First-principles data

According to BEEF-vdW on rescaled rev-vdW-DF2 geometries, N adsorbed on Al/Ru-terminated RuAl(110) (1.3 N atoms/nm², most stable site) (remark: the same calculation in rev-vdW-DF2 missed its lab check on pure metals) has an energy change on dissociating gaseous NH3 into one N adatom and 3/2 H2(g) (negative if energy is released) of 0.13 eV.
At the PBEsol ΔSCF on r²SCAN+rVV10 geometries level, an O atom (bonded to C and Si, and to Cu of the surface) of intact adsorbed Si(OEt)4 on pristine copper (111) substrate (coverage 0.67 per nm²) (remark: its lab check passed, but had no case like this) shows an O 1s BE (vs. EF, one-point calibration to experiment) of 532.66 eV.
According to LAK on r²SCAN geometries, an O atom (bonded to 1 Ga and 2 Zn; 2.83 Å from the defect) at an O vacancy holding one H (charge -1; as H on metal; the missing O was bonded to 1 Ga and 3 Zn; nearest metals Ga at 1.8 Å, Zn at 1.9 Å, Zn at 2.5 Å, Zn at 2.9 Å and Zn at 3.3 Å) in amorphous In-Ga-Zn-O (In:Ga:Zn = 2:1:3) (remark: such values missed their lab check; a learned potential made the glass; it may ionize in a larger cell; metals trap two of the electrons, and in HSE06 such forms are almost never as stable as charge +1) has a ¹⁷O quadrupolar coupling constant C_Q of 3.54 MHz.
At the HSEsol level, the Y(Zr)–La(Zr) center in zircon (O4SiZr) (in its lowest form at each charge) (remark: not checked against measurements) shows a defect relaxation volume in charge state +1 at EF = E_VBM of 25.5 Å^3 and a relaxation volume in charge state +1 with the Fermi level at the conduction band minimum of 29.6 Å^3.
According to DFT-r2SCAN, Pmc21 MgZnO2 doped with 1.3×10^21 cm^-3 In on Mg sites (6.25% substitution) (ordered alloy, periodic array of neutral dopants, at the undoped r2SCAN lattice) (remark: not checked against measurements) has a mean stress-free linear lattice strain of 0.481 %, a lattice strain along a if the cell were freed of 0.448 %, a lattice strain along b if the cell were freed of 0.405 %, a lattice strain parallel to c on releasing the cell constraint of 0.590 %, a dopant lattice expansion coefficient β = (Δa/a)/N of 3.63 Å^3 and a calculated strain-only band gap change ΔEg on doping of -0.047 eV.
According to r²SCAN+rVV10//rev-vdW-DF2, the reaction SiI2OC(CH3)(CHC(CH3)(O))* → SiIOC(CH3)(CHC(CH3)(O))* + I* on Ni/Si-terminated NiSi(010) (axes b < a < c) (remark: not checked against measurements) has a ΔEr (each adsorbed species calculated separately) of -0.96 eV.
At the LAK on r²SCAN+rVV10 geometries level, hexagonal 2H-MoS2 (P63/mmc) with S sites 1.56% occupied by P (5.8×10²⁰ dopants/cm³) (bulk layered crystal, periodic array of neutral dopants, at the undoped r2SCAN+rVV10 lattice, no spin-orbit coupling) (remark: the same calculation in HSE06 missed its lab check) shows a calculated energy gap change of the dopant-free host with an equal number of holes in a homogeneous neutralizing background of 0.003 eV, a m*h,opt of the undoped host at matched carrier density with jellium compensation of 0.838 m₀ and a ħω_p (unscreened, undoped host with jellium background, equal hole density) of 0.974 eV.
At the PBEsol ΔSCF on r²SCAN+rVV10 geometries level, an F atom (bonded to C, and to Hf of the surface) of intact adsorbed CHF3 on clean (-111)-oriented monoclinic HfO2 surface (coverage 0.76 per nm²) (remark: not checked against measurements) shows an EB(F 1s) − EB(F 1s, F bonded to C in CHF3 gas) of -0.82 eV.
According to DFT-HSE06, a H(i) center in α-Ge (at the measured lattice, charge 0, spin 1/2, about D3d symmetry, nucleus: Ge with 4 Ge at 2.45 Å, 6.95 Å from the atom with the most spin, mean of 6 alike) (remark: this charge is never the stable one; probably depends on the cell's size; the isotropic part lacks core polarization) has a ⁷³Ge A-tensor principal component with the smallest absolute value of -3.26 MHz, a ⁷³Ge principal hyperfine coupling constant of intermediate magnitude of -3.30 MHz and a largest-magnitude principal value of the ⁷³Ge hyperfine tensor of -3.39 MHz.
According to PBEsol (partly with r²SCAN force constants) + T-matrix and Boltzmann transport, Mg on Ga's site in ZnInGaO4 (space group R3m) (ordered model, charge -1, no free-carrier scattering, 1e20 defects/cm³, 300 K, relaxation-time approximation) (remark: the same calculation in r2SCAN missed its lab check on dopants that give free carriers; the defect's scattering is probably a little low; the real, disordered material conducts heat much less well) has a phonon MFP Λ at κ_cum/κL = 50% of 160 nm.
According to DFT-r2SCAN, the Ti(Hf)–N(O) center in ordered Hf0.5Zr0.5O2 (space group Pc) (an ordered alloy, in its lowest form at each charge) (remark: not checked against measurements) has a lowest of the three principal elastic dipole components, charge +1, Fermi level pinned to the VBM (positive = lattice dilation) of -5.4 eV, a middle of the three eigenvalues of the elastic dipole P, charge state q = +1, Fermi level pinned at the VBM, P > 0 for expansion of -0.4 eV and an elastic dipole tensor, max. principal value (q = +1, EF at VBM, > 0 for expansion) of 2.9 eV.
At the r²SCAN+rVV10 level, the removal of one surface atom as NH3(g) on AlN(0001) with 75% of the surface Al atoms terminated by NH2 and 25% by NH3, after adsorption of 8.0 HCl/nm² (1.00 nm² cell) (remark: not checked against measurements; an upper bound; the polar slab has an unscreened field) shows an energy cost of removal at the easiest site found, with any ligands abstracted from the surface of 1.62 eV.